compound	symmetry	functional	highest LO frequency of the IR-active modes [1/cm]
Hf2Pd2GaBi	I-42d, #122	r2SCAN	206